{"compound": "C7H2Ag2O6", "space_group": "C2/c", "method": "r2SCAN+rVV10", "stiffness matrix element C11 [GPa]": 52.8, "stiffness matrix element C12 [GPa]": 47.3, "stiffness matrix element C13 [GPa]": 47.8, "stiffness matrix element C22 [GPa]": 116, "stiffness matrix element C23 [GPa]": 43.1, "stiffness matrix element C33 [GPa]": 59.2}
{"compound": "CaNbAl11", "space_group": "C2/m", "method": "r²SCAN", "stiffness matrix element C44 [GPa]": 67.3, "stiffness matrix element C55 [GPa]": 43.0, "stiffness matrix element C66 [GPa]": 55.1, "stiffness matrix element C15 [GPa]": -0.3, "stiffness matrix element C25 [GPa]": 2.8, "stiffness matrix element C35 [GPa]": 0.4}
{"compound": "ZrZnIn", "space_group": "Amm2", "method": "r²SCAN", "stiffness matrix element C44 [GPa]": 57.9, "stiffness matrix element C55 [GPa]": 73.9, "stiffness matrix element C66 [GPa]": 78.6}
{"compound": "Li2(OH)I", "space_group": "Pnma", "method": "r²SCAN", "stiffness matrix element C44 [GPa]": 7.7, "stiffness matrix element C55 [GPa]": 6.3, "stiffness matrix element C66 [GPa]": 5.5}
{"compound": "BaSrBi2O6", "space_group": "P21", "method": "r²SCAN", "stiffness matrix element C46 [GPa]": -3.7}
{"compound": "YbAuSi", "space_group": "Imm2", "method": "r²SCAN", "stiffness matrix element C44 [GPa]": 56.8, "stiffness matrix element C55 [GPa]": 64.5, "stiffness matrix element C66 [GPa]": 50.9}
{"compound": "TaNb2O6", "space_group": "P42/mnm", "method": "r²SCAN", "stiffness matrix element C11 [GPa]": 327, "stiffness matrix element C12 [GPa]": 249, "stiffness matrix element C13 [GPa]": 159, "stiffness matrix element C33 [GPa]": 399, "stiffness matrix element C44 [GPa]": 99.3, "stiffness matrix element C66 [GPa]": 261}
{"compound": "CuSeO4", "space_group": "P-1", "method": "r²SCAN", "stiffness matrix element C11 [GPa]": 80.8, "stiffness matrix element C12 [GPa]": 20.1, "stiffness matrix element C13 [GPa]": 18.9, "stiffness matrix element C22 [GPa]": 102, "stiffness matrix element C23 [GPa]": 41.7, "stiffness matrix element C33 [GPa]": 32.1}
{"compound": "YMgPd4Al2", "space_group": "R-3m", "method": "r²SCAN", "stiffness matrix element C11 [GPa]": 198, "stiffness matrix element C12 [GPa]": 99.2, "stiffness matrix element C13 [GPa]": 89.8, "stiffness matrix element C33 [GPa]": 107, "stiffness matrix element C44 [GPa]": 41.5, "stiffness matrix element C14 [GPa]": -15.7}
{"compound": "K3Ge(OH)S3·H2O", "space_group": "P-1", "method": "r²SCAN", "stiffness matrix element C45 [GPa]": 0.1, "stiffness matrix element C46 [GPa]": 0.4, "stiffness matrix element C56 [GPa]": -2.2}
{"compound": "C12H13F3N2O5", "space_group": "P1", "method": "r2SCAN+rVV10", "stiffness matrix element C11 [GPa]": 31.5, "stiffness matrix element C12 [GPa]": 19.8, "stiffness matrix element C13 [GPa]": 13.2, "stiffness matrix element C22 [GPa]": 35.2, "stiffness matrix element C23 [GPa]": 11.7, "stiffness matrix element C33 [GPa]": 22.6}
{"compound": "CaSnS2", "space_group": "P21/m", "method": "r2SCAN+rVV10", "stiffness matrix element C11 [GPa]": 82.6, "stiffness matrix element C12 [GPa]": 42.6, "stiffness matrix element C13 [GPa]": 22.8, "stiffness matrix element C22 [GPa]": 98.5, "stiffness matrix element C23 [GPa]": 20.0, "stiffness matrix element C33 [GPa]": 93.4}
{"compound": "double perovskite Cs2KScCl6", "method": "r2SCAN+rVV10", "stiffness matrix element C11 [GPa]": 53.9, "stiffness matrix element C12 [GPa]": 7.4, "stiffness matrix element C44 [GPa]": 6.3}
{"compound": "La5Mo4O16", "space_group": "P1", "method": "r2SCAN+U", "stiffness matrix element C45 [GPa]": 12.3, "stiffness matrix element C46 [GPa]": 2.5, "stiffness matrix element C56 [GPa]": 6.2}
{"compound": "TiCoIrGa", "space_group": "F-43m", "method": "r²SCAN", "stiffness matrix element C11 [GPa]": 284, "stiffness matrix element C12 [GPa]": 175, "stiffness matrix element C44 [GPa]": 123}
{"compound": "GdCoB4", "space_group": "Pbam", "method": "r²SCAN", "stiffness matrix element C44 [GPa]": 148, "stiffness matrix element C55 [GPa]": 154, "stiffness matrix element C66 [GPa]": 219}
{"compound": "C6H15NO4", "space_group": "P-3", "method": "r2SCAN+rVV10", "stiffness matrix element C11 [GPa]": 36.3, "stiffness matrix element C12 [GPa]": 10.4, "stiffness matrix element C13 [GPa]": 9.0, "stiffness matrix element C33 [GPa]": 32.8, "stiffness matrix element C44 [GPa]": 9.9, "stiffness matrix element C14 [GPa]": -2.1}
{"compound": "NaNb3O8", "space_group": "Pmmn", "method": "r²SCAN", "stiffness matrix element C44 [GPa]": 7.0, "stiffness matrix element C55 [GPa]": 14.3, "stiffness matrix element C66 [GPa]": 41.6}
{"compound": "PdAu5Bi4", "space_group": "I4", "method": "r²SCAN", "stiffness matrix element C11 [GPa]": 116, "stiffness matrix element C12 [GPa]": 70.2, "stiffness matrix element C13 [GPa]": 67.0, "stiffness matrix element C33 [GPa]": 116, "stiffness matrix element C44 [GPa]": 16.3, "stiffness matrix element C66 [GPa]": 11.9}
{"compound": "NaW2O5(AsO4)", "space_group": "P212121", "method": "r²SCAN", "stiffness matrix element C44 [GPa]": 53.6, "stiffness matrix element C55 [GPa]": 55.2, "stiffness matrix element C66 [GPa]": 49.0}
{"compound": "BaNiScS3", "space_group": "P-1", "method": "r²SCAN", "stiffness matrix element C45 [GPa]": 0.3, "stiffness matrix element C46 [GPa]": -0.9, "stiffness matrix element C56 [GPa]": 0.9}
{"compound": "Ba5InAl5", "space_group": "P-6m2", "method": "r²SCAN", "stiffness matrix element C11 [GPa]": 54.0, "stiffness matrix element C12 [GPa]": 12.7, "stiffness matrix element C13 [GPa]": 17.2, "stiffness matrix element C33 [GPa]": 54.4, "stiffness matrix element C44 [GPa]": 15.2}
{"compound": "SrPd2GaSn", "space_group": "P4/nmm", "method": "r²SCAN", "stiffness matrix element C11 [GPa]": 123, "stiffness matrix element C12 [GPa]": 45.2, "stiffness matrix element C13 [GPa]": 78.7, "stiffness matrix element C33 [GPa]": 98.4, "stiffness matrix element C66 [GPa]": 7.9}
{"compound": "cubic double perovskite Ba2ZnWO6", "method": "r²SCAN", "stiffness matrix element C11 [GPa]": 190, "stiffness matrix element C12 [GPa]": 119, "stiffness matrix element C44 [GPa]": 90.3}